Computed values

| Compound | Theory | Remark | Theoretical insulator gap [eV] |
|---|---|---|---|
| amorphous Ca0.6Zr0.4O1.02N0.25 on GaN | dielectric-dependent PBE0 | a learned potential made the glass | 4.21 |
| amorphous Al0.9Zn0.1O1.45 on GaN | dielectric-dependent PBE0 | a learned potential made the glass | 6.82 |
| 4H-SiC channel with an amorphous Nb2Si2O9 dielectric | dielectric-dependent PBE0 | a learned potential made the glass | 6.69 |
| gallium nitride channel with an amorphous Ca0.6Si0.4O1.4 dielectric | dielectric-dependent PBE0 | a learned potential made the glass | 6.78 |
| gallium nitride channel with an amorphous Al0.8Ca0.2O1.4 dielectric | dielectric-dependent PBE0 | a learned potential made the glass | 6.99 |
| gallium nitride channel with an amorphous Sr0.6P0.4O1.6 dielectric | dielectric-dependent PBE0 | a learned potential made the glass | 7.02 |